According to r²SCAN+U, scaled to measurement, Mg2Be3(PO4)3(OH)·6H2O (P63) has a r²SCAN+U emission energy E_em of Mn²⁺ of 1.94 eV. According to r²SCAN+U, scaled to measurement, Sr3Mg3Te2O12 (Ia-3d) has a r²SCAN+U emission energy E_em of Mn²⁺ of 2.39 eV. At the r²SCAN+U, scaled to measurement level, Ag6Mg3P4S16 (Pc) (ion: Mn2+) shows a r²SCAN+U emission energy E_em of Mn²⁺ of 1.78 eV. At the r²SCAN+U, scaled to measurement level, CsMgHfF7 (Cmcm) shows a r²SCAN+U emission energy E_em of Mn²⁺ of 2.15 eV. According to r²SCAN+U, scaled to measurement, Sr2SiAs2TeO12 (C2/m) has a r²SCAN+U emission energy E_em of Mn²⁺ of 2.56 eV. According to r²SCAN+U, scaled to measurement, LiMgZn2GaO5 (P21) (ion: Mn2+) has a r²SCAN+U emission energy E_em of Mn²⁺ of 2.38 eV. According to r²SCAN+U, scaled to measurement, Mg3HgB6O13 (R3m) has a r²SCAN+U emission energy E_em of Mn²⁺ of 2.33 eV. According to r²SCAN+U, scaled to measurement, SrMgSn2O6 (P42/nmc) (ion: Mn2+) has a r²SCAN+U emission energy E_em of Mn²⁺ of 2.46 eV. At the r²SCAN+U, scaled to measurement level, magnesium pyroborate (P21/c) shows a r²SCAN+U emission energy E_em of Mn²⁺ of 1.93 eV. According to r²SCAN+U, scaled to measurement, Mg4HgS5 (R3m) has a r²SCAN+U emission energy E_em of Mn²⁺ of 2.27 eV. At the r²SCAN+U, scaled to measurement level, Sr2CdWO6 (P21/c) shows a r²SCAN+U emission energy E_em of Mn²⁺ of 1.77 eV. At the r²SCAN+U, scaled to measurement level, Ba2SrMgTa2O9 (P-3m1) shows a r²SCAN+U emission energy E_em of Mn²⁺ of 1.68 eV. At the r²SCAN+U, scaled to measurement level, Mg2ZnWN4 (Pmn21) shows a r²SCAN+U emission energy E_em of Mn²⁺ of 2.20 eV. According to r²SCAN+U, scaled to measurement, orthorhombic calcium hafnate (Pnma) (ion: Mn2+) has a r²SCAN+U emission energy E_em of Mn²⁺ of 2.02 eV. At the r²SCAN+U, scaled to measurement level, zinc silicate-V (Imma) shows a r²SCAN+U emission energy E_em of Mn²⁺ of 1.73 eV. At the r²SCAN+U, scaled to measurement level, scheelite-type strontium tungstate (ion: Mn2+) shows a r²SCAN+U emission energy E_em of Mn²⁺ of 2.32 eV. At the r²SCAN+U, scaled to measurement level, BaCaZnGa2GeO8 (Pc) shows a r²SCAN+U emission energy E_em of Mn²⁺ of 2.33 eV. According to r²SCAN+U, scaled to measurement, K4CaF6 (R-3c) has a r²SCAN+U emission energy E_em of Mn²⁺ of 1.95 eV. At the r²SCAN+U, scaled to measurement level, α-strontium pyrovanadate (P-1) shows a r²SCAN+U emission energy E_em of Mn²⁺ of 1.74 eV. At the r²SCAN+U, scaled to measurement level, Ag2Cd2P3S9 (C2) shows a r²SCAN+U emission energy E_em of Mn²⁺ of 1.63 eV. At the r²SCAN+U, scaled to measurement level, CaLaAlHfO6 (Pc) shows a r²SCAN+U emission energy E_em of Mn²⁺ of 1.56 eV. At the r²SCAN+U, scaled to measurement level, magnesium orthotellurate (C2/c) shows a r²SCAN+U emission energy E_em of Mn²⁺ of 2.32 eV. According to r²SCAN+U, scaled to measurement, CaAs2O6 (C2/c) has a r²SCAN+U emission energy E_em of Mn²⁺ of 2.22 eV. According to r²SCAN+U, scaled to measurement, LiMg4Zn2AlO8 (I4/mmm) has a r²SCAN+U emission energy E_em of Mn²⁺ of 1.60 eV.